DFT results

1. 4H-SiC (P63mc) with N on 6.25% of the Si sites (3.0×10²¹ cm⁻³), periodic array of neutral dopants, site beside 4 C (quasi-cubic), at the undoped r2SCAN lattice, site symmetry m, no spin-orbit coupling: TASK on r2SCAN geometries (remark: not checked against measurements; another form is close in energy, and other methods may prefer it) dopant-induced shift of the lowest split conduction-band-edge level in the minority spin channel -0.006 eV, spectral weight of the lowest minority-spin CBM-derived level 26 %, doping-induced energy shift of the second-lowest CBM sublevel, minority spin 0.143 eV, spectral weight of the second-lowest CBM-derived level (minority spin) 24 %, shift on doping of the third-lowest level into which the conduction band edge splits (minority spin) 0.271 eV, spectral weight of the third-lowest level into which the conduction band edge splits (minority spin) 29 %
2. Ce-doped InGaZnO4 (R3m, 25% of Ga sites substituted, 3.1×10²¹ cm⁻³), crystalline, Ga and Zn in distinct layers, ordered neutral dopants, lattice constants fixed at pristine r2SCAN values, SOC neglected: LAK on r2SCAN geometries (remark: not checked against measurements; dopant states pin the Fermi level, so the carrier count is an estimate) shift ΔE of the lowest CBM-derived majority-spin level upon doping -0.031 eV, spectral weight of the lowest-energy component of the split conduction band edge E_c for majority-spin electrons 59 %, energy shift upon doping of the second-lowest majority-spin level of the split conduction band minimum 1.077 eV, spectral weight of the second-lowest level into which the conduction band edge splits (majority spin) 26 %